amorphous gallium zinc oxide with an atomic Ga:Zn ratio of 1:2, O atom (neighbours Ga at 1.86 Å (which has 4 O), Ga at 1.89 Å (3 O), Zn at 1.91 Å (3 O); 2.85 Å from the defect) at an O vacancy with one H 3.8 Å away (charge -1; as H on metal; the missing O was bonded to 2 Ga and 1 Zn; the metals nearest to the vacant site are Zn at 1.7 Å, Ga at 1.8 Å, Zn at 2.1 Å, Zn at 2.4 Å and Zn at 2.8 Å); LAK ΔSCF on r²SCAN geometries (remark: not checked against measurements; a learned potential made the glass; metals trap two of the electrons, and in HSE06 such forms are almost never as stable as charge +1; without the cell's charged background, about 0.2 eV higher per unit of positive charge); XPS chemical shift ΔE_b of the O 1s level relative to its mean in the defect-free film 0.05 eV
the gas-phase protolysis BBrF2 + HF → BF3 + HBr; ωB97X-D3(BJ); bond length r(B–Br) (reactant 1, reacting bond) 1.90 Å; Mayer bond order of the first reactant's reacting boron–bromine bond 1.31; Hirshfeld atomic charge on boron in reactant 1 0.32 e; internuclear distance of the reacting H–F bond in the second reactant 0.93 Å; second-reactant Mayer bond order for the H–F bond that undergoes reaction 0.97
pristine (11̄02) face of the α polymorph of Al₂O₃, ordered monolayer of the amine C8H19N (R-NH2 → RNH2*, R = octyl), 4.11 molecules per nm², 1 per cell; optB88-vdW on rev-vdW-DF2 geometries (remark: this kind of calculation missed its lab check; such changes were mostly too negative); work function shift ΔΦ on coating (vacuum-level step, excluding band bending) -2.20 eV
interstitial H near the SiO₂/Si(110) interface, 1.3 Å into the amorphous SiO2 from interface 1, bonded to 2 Si at charge +1, bonded to 1 Si at charge -1; DFT (r2SCAN) (remark: one site in one model; its rebonding leaves an atom further out short of a bond; its depth differs with its charge; the same calculation in HSE06 missed its lab check); U_eff (q = 0) -0.28 eV
B1 lead selenide, Na substituting for Pb (NaPb); DD-RSH-CAM; nearest-neighbour Na–Se distance, charge state -1 3.07 Å; sodium displacement from the lattice site in the -1 charge state 0.01 Å
reaction Rh(EtCp)(chd)* → Rh(cyclo[C(CHCH3)CHCHCHCH])(chd)* + H* on Rh(211) precovered with 1.1 (EtCp) per nm², 1.78 nm² cell, chd: 1,3-cyclohexadiene; r²SCAN+rVV10//rev-vdW-DF2 (remark: the same calculation in rev-vdW-DF2 missed its lab check on clean surfaces' barriers; DFT didn't follow the whole path; the slab's lower magnetic state isn't used); apparent activation barrier, referenced to the gas-phase reactant -3.17 eV
a-InGaZnO (In:Ga:Zn = 1:4:1), Ga atom (bonded to 5 O; 3.72 Å from the defect) at an O vacancy holding one H (charge +1; as H on metal; the missing O was bonded to 1 In, 1 Ga and 1 Zn; nearest metals Ga at 1.9 Å, In at 2.2 Å, Zn at 2.2 Å, Ga at 3.4 Å and Ga at 3.6 Å); LAK on r²SCAN geometries (remark: such values missed their lab check; a learned potential made the glass); gallium-71 quadrupolar coupling C_Q -8.0 MHz
rhodium aluminide (RhAl) [No. 221], Mn diffusion via vacancies, on Rh's site, paired with a vacancy of Rh, rich limits set by the pure elements or spontaneous vacancies, ignoring other compounds; optB86b-vdW on r²SCAN geometries (remark: the same calculation in r2SCAN missed its lab check; an upper bound; diffusion in real samples may be far faster); Rh-rich activation energy for diffusion via equilibrium vacancies 4.98 eV; Al-rich activation energy for diffusion via equilibrium vacancies 3.25 eV
(0001) surface of titanium carrying 3.4 I per nm² on the terrace, etch step *TiI + *I → TiI2(g) (the Ti is an adatom, and takes I from the terrace), 1.19 nm² cell; RPBE//r²SCAN+rVV10 (remark: not checked against measurements; its electronic state is in doubt; r2SCAN+rVV10's magnetism here may be an artefact); reaction energy to the adsorbed product in its lowest form found -0.15 eV
SiHI₂ on Si-terminated tetragonal WSi₂(112) at an initial Si adatom coverage of 14.5 × 10¹⁴ cm⁻², 1.24 nm² cell; rev-vdW-DF2 (remark: an adsorbed state may be short-lived; the search may have missed a lower arrangement of the layer); Bader charge on the adsorbate (net) -0.19 e; adsorption-induced work function shift Δφ 0.10 eV; harmonic ν_max of the adsorbate 2129 cm-1
wurtzite GaN [P63mc], Na on Ga's site, charge -1, Cs but nearly C3v symmetry, local vibrational mode: the 5th highest of 8, in a phonon gap; DFT (r2SCAN) (remark: its lab check passed, but had no case like this; a nearby empty level may soften the modes too much); harmonic vibrational frequency 508 cm-1
step HCOOH* + F* → HCOO* + HF* on Ir(211) with a preadsorbed F coverage of 12.8 nm⁻², 1.09 nm² cell; harmonic transition-state theory on rev-vdW-DF2 (remark: this method missed its lab check on clean surfaces' barriers; the layer rearranges into a higher form than its reference, and a lower one may exist; an adsorbed state may be short-lived); common logarithm of the rate constant of the back reaction in s⁻¹ per site, at 300 °C and unit coverages 6.9
β-Si₃N₄(0001) slab with 6.0 NH₂ and 6.0 NH surface sites per nm², reaction N-H* + ScCp3 → N-Sc(C5H5)2* + CpH (first ligand exchange), 1.50 nm² cell; HSE06-D3(BJ)//r²SCAN+rVV10 (remark: not checked against measurements); overall reaction energy ΔE (isolated reactants → isolated products) -0.06 eV; reaction energy ΔE at the best site sampled, with reactants and products at infinite separation -0.16 eV; relative energy of the adsorbed product state before desorption (separated reactants = 0) -0.47 eV; ΔE_des (gaseous product) 0.41 eV
clean AlN(101̄0) surface, ordered monolayer of the phosphonic acid C11H25O3P (R-PO(OH)2 → RPO3H* + H*, R = undecyl, H* on a surface anion), 2.59 molecules per nm², 2 per cell; optB88-vdW on rev-vdW-DF2 geometries (remark: this kind of calculation missed its lab check; such changes were mostly too negative; protons moved, so the layer isn't quite the equation's product); work function shift ΔΦ on coating (vacuum-level step, excluding band bending) 1.65 eV
monoclinic HfO2 [P21/c], S on O's site next to interstitial Cu, charge +2, spin 1/2, on the O site with 3 Hf at a mean 2.08 Å, about C1 symmetry, nucleus: Hf with 7 O at 2.04 to 2.20 Å, 3.0 Å from the atom with the most spin; hybrid DFT (HSE06); Voronoi spin population of the atom -0.002 electrons; d contribution to the site's PAW-sphere spin magnetisation -0.002 electrons
wurtzite zinc oxide, Ag–vacancy complex (AgZn–VO), charge +2, spin 1/2, about Cs symmetry, nucleus: Zn with 4 O at 1.96 to 2.01 Å, 3.28 Å from the atom with the most spin, mean of 2 alike; hybrid DFT (HSE06); quadrupole coupling constant of ⁶⁷Zn 7.11 MHz; asymmetry parameter η 0.48; Voronoi spin population of the atom 0.001 electrons; atomic s spin population ρ_s (PAW sphere) -0.001 electrons; p contribution to the site's PAW-sphere spin magnetisation -0.001 electrons; d contribution to the site's PAW-sphere spin magnetisation 0.004 electrons
the aqueous oxidation of the Si-Si bond of Si(SiH3)3-SiH3 (a cluster model of silicon) by ClO⁻, 3 further explicit waters, etchant at 1 mol/L, multistep oxidation; PBE0-D3(BJ)/SMD//B3LYP-D4 (remark: this method missed its lab check; only the oxidant's O transfer was searched, and its Cl transfer may be much faster); Gibbs free energy barrier at 25 °C (largest rise from the reactants or any preceding minimum) 49.7 kJ/mol; log10 of the pseudo-first-order Eyring rate constant per bond in s⁻¹ at 25 °C and 1 mol/L etchant 4.1
N on O's site near the interface of SiO2 on the polar faces of GaN, 1.2 Å into the amorphous SiO2 from interface 2, the N face, (000-1), of GaN against SiO2, at a site bonded to 2 Si; hybrid DFT (HSE06) (remark: one site in one model; a metastable level; includes a wider rearrangement of the stack; not converged with the cell's size; this method missed its lab check); ε(+1/0) − E_VBM, GaN 2.66 eV; conduction band minimum of GaN minus the (+1/0) charge transition level 0.55 eV; (+1/0) charge transition level above the VBM of amorphous SiO₂ 3.71 eV; trap depth below the conduction band of amorphous SiO₂, +1/0 transition 3.76 eV
amorphous gallium zinc oxide with an atomic Ga:Zn ratio of 1:1, Ga atom (bonded to 4 O at 1.81 to 1.89 Å) (the higher in coupling of 2 such), defect-free, quenched sample 5; r²SCAN with semicore states (remark: such values missed their lab check; a learned potential made the glass); gallium-71 quadrupolar coupling C_Q 12.2 MHz
a-InGaZnO (In:Ga:Zn = 3:1:1), O atom (neighbours Ga at 1.93 Å (which has 5 O), In at 2.07 Å (6 O), In at 2.19 Å (6 O)), defect-free, quenched sample 7; r²SCAN ΔSCF (remark: not checked against measurements; a learned potential made the glass); XPS chemical shift ΔE_b of the O 1s level relative to its mean in the defect-free film -0.71 eV
interstitial O in non-crystalline In-Zn oxide of metal ratio In:Zn = 1:3, at a site where it rests at charge 0 as a peroxide ion, with O bonded to Zn at 2.01 Å, Zn at 2.09 Å, In at 2.21 Å, and O bonded to Zn at 1.97 Å, In at 2.15 Å; hybrid DFT (HSE06) (remark: a learned potential made the glass; not checked against measurements, and a related check on crystals missed; a single hole may be bound too weakly; one site in one model); (0/1-) defect level below the bottom of the conduction band -0.07 eV; (1-/2-) defect level below the bottom of the conduction band 0.97 eV; (0/1-) defect level above the top of the valence band 2.21 eV; (1-/2-) defect level above the top of the valence band 1.17 eV
Ga/Y co-doped rocksalt AlN with 4.17% Ga and 4.17% Y on the cation sites, stress-free, one quasi-random Al44Ga2Y2N48 cell; HSE06 on r²SCAN+rVV10 geometries (remark: the same calculation in r2SCAN+rVV10 missed its lab check); energy relative to the wurtzite phase 348.1 meV per formula unit
purple plague (AuAl₂) [No. 225], free-standing (111) slab, 1.04 nm thick,, 9 atomic layers, both faces Al-terminated and cut 0.87 Å above the next Au layer; RPBE on rescaled r²SCAN geometries (remark: not checked against measurements); excess energy with respect to bulk at 0 K 0.213 eV atom⁻¹; excess energy normalized by the nominal surface area at 0 K 0.96 J/m²
Si solute at the bcc W Σ7 (321)[1̄11] STGB, substituting for W, 2.66 solute atoms per nm²; r²SCAN + Landauer transport (remark: this method missed its lab check on pure metals' clean boundaries; may not be converged); increase in resistance-area product over the clean boundary 0.5 fΩ m²; area-specific resistance 1.68 fΩ m²; 1 − T̄ (T̄ = mean electron transmission probability) 58.1 %; Landauer–Büttiker conductance per unit area 0.3466 ×10¹⁵ S/m²
a-InGaZnO (In:Ga:Zn = 1:2:1), Ga atom (bonded to 4 O; 3.61 Å from the defect) at interstitial H (charge +1; as a hydroxyl; nearest metals Ga at 2.4 Å, Ga at 2.5 Å, Zn at 2.9 Å, In at 3.1 Å and Ga at 3.2 Å); DFT (r2SCAN) (remark: not checked against measurements; a learned potential made the glass; without the cell's charged background, about 0.2 eV higher per unit of positive charge; with the core hole its sign may differ); initial-state Ga 1s binding energy relative to the average for gallium in the defect-free film -0.29 eV; initial-state Ga 1s core-level shift (CLS) from the same atom's binding energy in the pristine structure 0.10 eV
bulk HfF4 [C2/c], etch reaction HfF4(s) + 2 iPrOH(g) → HfF2(OiPr)2(g) + 2 HF(g); rev-vdW-DF2//r²SCAN+rVV10 (remark: only r2SCAN+rVV10 has a lab check's verdict); overall energy of reaction per atom etched 2.67 eV
bare TiN(100), surface Ti atom (bonded to 5 N, and to S of the adsorbate; level with the adsorbate-free surface's top heavy atom; one of 2 alike) beside reacted SF4 (split into FS (on Ti) and 3 × F (on Ti)), coverage 0.86 per nm²; PBEsol ΔSCF on r²SCAN+rVV10 geometries (remark: its lab check passed, but had no case like this; other products may be lower); Ti 2p3/2 core-level shift with respect to the substrate line 0.18 eV
clean Ge(111)-2×2 with adatoms, reaction Si3H8(g) → Si3H7* + H* (dissociative adsorption; Si3H7 goes to the Ge rest atom and H to the Ge adatom) at an adatom and the nearest rest atom (bare Ge and bare Ge), 1.66 nm² cell; r²SCAN+rVV10; R(Si-Ge) in the transition-state geometry, new bond 2.60 Å; R(H-Ge) in the transition-state geometry, new bond 1.91 Å; TS bond length of the Si–H bond that is cleaved 1.73 Å; lower bound on the imaginary vibrational wavenumber of the transition state 107 cm-1
amorphous indium zinc oxide with an atomic In:Zn ratio of 1:1, In atom (bonded to 5 O; 3.12 Å from the defect) at interstitial H (charge +1; as a hydroxyl; nearest metals Zn at 2.3 Å, Zn at 2.3 Å, Zn at 2.6 Å, In at 2.6 Å and In at 2.8 Å); DFT (r2SCAN) (remark: such values missed their lab check, which had only other elements; a learned potential made the glass); ¹¹⁵In NQCC (C_Q) 284 MHz; electric field gradient asymmetry parameter 0.43
aqueous scission of the Ge-Ge bond in GeH-Ge by HF₂⁻ at the corner of a 10-atom germanium cage terminated with H, a cluster model of Ge (111), 3 further explicit waters, etchant at 1 mol/L, direct path with no adduct; PBE0-D3(BJ)/SMD//B3LYP-D4 (remark: this method missed its lab check; the change with temperature is unreliable; rough, as its top isn't a saddle; ωB97M-V's barriers for Ge and SiGe are far above those from measured etch rates); log10 of the pseudo-first-order Eyring rate constant per bond in s⁻¹ at 80 °C and 1 mol/L etchant -12.4
amorphous indium gallium oxide with an atomic In:Ga ratio of 1:2, O atom (bonded to 1 In and 2 Ga; 2.88 Å from the defect) at interstitial H (charge +1; as a hydroxyl; nearest metals Ga at 2.3 Å, Ga at 2.7 Å, In at 2.7 Å, Ga at 2.8 Å and Ga at 2.9 Å); DFT (r2SCAN) (remark: not checked against measurements; a learned potential made the glass; includes a lasting rearrangement of the glass; without the cell's charged background, about 0.2 eV higher per unit of positive charge; with the core hole its sign may differ); initial-state O 1s binding energy relative to the average for oxygen in the defect-free film 0.30 eV; initial-state O 1s core-level shift (CLS) from the same atom's binding energy in the pristine structure 0.10 eV
molybdenum (Mo) [No. 229], Ru randomly substituted for Mo, 6.0 per 100 lattice sites; DFT-PBEsol; smallest nearest-neighbour separation between ruthenium atoms 2.83 Å; d_min(Ru–Mo) 2.60 Å; smallest nearest-neighbour separation between molybdenum atoms 2.61 Å